crystal & space group & system & method & remark & result \\
\hline
SnGe3O8 & P2 & +2% uniaxial strain along [001] & DFT-PBEsol & doubtful & direction-averaged hole mass mh (harmonic mean) 2.008 mₑ \\
InAlSb2 & P-4m2 & -1% uniaxial strain along [100] & mBJ & - & theoretical direct band gap 1.161 eV \\
TiPt2S2Se4 & - & sheet & DFT-PBEsol & - & conduction-band effective mass 0.81 mₑ \\
rhombohedral ScF3 & R-3c & - & PBE+D2 & - & theoretical energy gap 6.25 eV \\
Sr2RuO2S2 & I4/mmm & - & MACE-MPA-0 (machine-learned potential) & - & Hill shear modulus 31.56 GPa; Hill Young's modulus EH 84.33 GPa; C11 132.4 GPa; C12 110.4 GPa; C13 49.86 GPa; C33 111.0 GPa \\
Sn3STe2 & P-3m1 & - & DFT-PBE & - & E_form -0.31 eV per atom \\
beta-Zn2V2O7 & - & -3.6% uniaxial strain along [100], other dimensions held & DFT (r2SCAN) & - & conduction-band effective mass 1.48 mₑ \\
In3AlN4 & Pm & - & optB86b-vdW & - & conduction-band effective mass 0.07 mₑ \\